Calculated properties

Within DFT (r2SCAN), the (01-12) surface of AcGaGe (P-3m1) is found to have a workfunction of 3.36 eV.
Within r2SCAN+rVV10, the (110) surface plane of Pd₂B (Pnnm, orthorhombic) is found to have a workfunction of 4.42 eV.
Within DFT (PBE), the (001) surface plane of Ta₂Se (P4/nmm, tetragonal) is found to have a workfunction of 3.71 eV.
The (011̄2) surface plane of Ni₂InGa₂ (P3̄m1, trigonal) (nonmagnetic calculation) was studied in DFT (r2SCAN), where its workfunction equals 4.36 eV.
Within DFT (PBE), the (112) surface of D022 HfAl3 (I4/mmm) is found to have a workfunction of 4.04 eV.
The (001) surface of CrIr (Pmma) (no spin) was studied in DFT (PBE), where its workfunction equals 5.00 eV.
Within r2SCAN+rVV10, the (101̄2) surface plane of BaGaGe (P6₃/mmc, hexagonal) is found to have a workfunction of 3.18 eV.
Within r2SCAN+rVV10, the (110) surface plane of Ti₂RuPd (Fm3̄m, cubic) is found to have a workfunction of 4.34 eV.
Within DFT (r2SCAN), the (0001) surface plane of Hf₆Ti₅N₁₂ (R3̄m, rhombohedral) is found to have a workfunction of 6.67 eV.
Within r2SCAN+rVV10, the (130) surface plane of ZrSi₂ (Cmcm, orthorhombic) is found to have a workfunction of 4.28 eV. Experimentally, ZrSi2 (Cmcm) has a work function of 3.95 eV.
The (110) surface of ZrAlSi (I41/amd) was studied in DFT (r2SCAN), where its workfunction equals 3.83 eV.
The (011) surface plane of Sr₂Pd₂Al (Immm, orthorhombic) was studied in DFT (PBE), where its workfunction equals 2.65 eV.
The (107) surface plane of PbBr (I4/mmm, tetragonal) was studied in r2SCAN+rVV10, where its workfunction equals 4.03 eV.
Within r2SCAN+rVV10, the (110) surface of Zr2WPd (Fm-3m) is found to have a workfunction of 4.27 eV.
The (010) surface plane of BaCeNi₂N₂ (Pmn2₁, orthorhombic) was studied in DFT (r2SCAN), where its workfunction equals 2.01 eV.
The (101) surface of SrNiSi (Pnma) (no spin) was studied in DFT (r2SCAN), where its workfunction equals 2.40 eV.
Within DFT (r2SCAN), the (310) surface plane of YSc₄CO₄ (I4/m, tetragonal) is found to have a workfunction of 2.25 eV.
The (112) surface plane of ErPt₂Si₂ (I4/mmm, tetragonal) was studied in DFT (r2SCAN), where its workfunction equals 4.48 eV.
Within DFT (r2SCAN), the (001) surface of BaIr3Al3 (P4/nmm) is found to have a workfunction of 1.86 eV.
Within DFT (r2SCAN), the (001) surface plane of BaThPt₂ (Pmmn, orthorhombic) is found to have a workfunction of 2.04 eV.
The (201) surface plane of La₂MgPd₂ (P4/mbm, tetragonal) was studied in DFT (r2SCAN), where its workfunction equals 2.95 eV.
The (100) surface of LaNiSi (Cmce) (no spin) was studied in r2SCAN+rVV10, where its workfunction equals 1.82 eV.
Within DFT (r2SCAN), the (001) surface plane of CaScGe (I4/mmm, tetragonal) is found to have a workfunction of 2.66 eV.
Within r2SCAN+rVV10, the (110) surface of LaIr (P4/mmm) is found to have a workfunction of 3.09 eV.